rSCAN predicts that hexagonal TiPdGe in P-62m (+3.6% biaxial strain parallel to (0001), zero out-of-plane strain) has an electronic density of states near the Fermi level (within about 0.2 eV) of 0.418 states/eV per atom. DFT-r2SCAN predicts that rhombohedral Zr3ON in R-3 has an electronic density of states near the Fermi level (within about 0.2 eV) of 0.461 states/eV per atom. PET-OMat-S (machine-learned potential) gives NiCuTe in F-43m (-3% biaxial strain in the (001) plane, other dimensions held) a total energy per atom referenced to zero strain of 21.99 meV per atom and an average in-plane stress (tensile positive) of -7.532 GPa. DFT-r2SCAN predicts that CuNiO2 in Pmmm has a magnetic moment of 0.23 μB per atom. DFT-r2SCAN gives orthorhombic InAlB2P4 in Pmm2 a minimum optical phonon frequency ω_min at the Γ point (imaginary modes negative) of 92.74 1/cm, an orientation-averaged phonon thermal conductivity at 300 K of 32.55 W/(m·K) and a Tr(κ_L)/3 at 300 K with zero isotopic mass variance of 33.00 W/(m·K). MACE-MPA-0 (machine-learned potential) gives monoclinic Co10SiGe in C2/m a formation energy per atom of -0.10 eV/atom. HSE06+D3 predicts that monoclinic InSbS4 in P2/m (remark: without LO-TO splitting) has a highest Γ-point phonon frequency of 359 1/cm. PET-MAD-S 1.6 (machine-learned potential) predicts that monoclinic CsRb2AuC4N4 in Cc has a G_H of 4.76 GPa, a VRH-averaged elastic modulus E of 12.93 GPa, an ω_max(Γ) of the simulation cell of 2136 1/cm, a mixing enthalpy with respect to R3c Cs3AuC4N4 and R3c Rb3AuC4N4 of 2.135 meV per atom, a ν_VRH of 0.357 and an aggregate compressional wave velocity V_P of 2.453 km/s. DFT-PBEsol predicts that orthorhombic ZnAlNO in Pca21 has a formation energy per atom of -1.52 eV/atom. r²SCAN+SOC predicts that orthorhombic Sc2Pd2LiAu in Amm2 has a V/N of 17.2 A^3/atom. HISS+SOC predicts that BaSrCa2Sb2 in I4mm has a mixing enthalpy with respect to I4/mmm SrCaSb and I4/mmm BaCaSb of 4.686 meV per atom. DFT-HSE06 gives Cd2B in P-3m1 an electronic density of states near the Fermi level (within about 0.2 eV) of 0.210 states/eV per atom. SOGGA11 predicts that triclinic Ti4Ta4CrMo in P-1 has a V/N of 17.4 A^3/atom. DFT-PBEsol gives Cs4NaLi3Se4 in I-42m an aggregate compressional wave velocity V_P of 2.922 km/s, an aggregate shear-wave velocity V_S of 1.666 km/s and a Debye temperature from elastic constants of 179.2 K. AM05 predicts that orthorhombic CdMg3Te4 in Pmm2 has a V/N of 34.5 A^3/atom. DFT-PBEsol predicts that InAlB2Sb4 in Pmm2 has a V/N of 24.2 A^3/atom.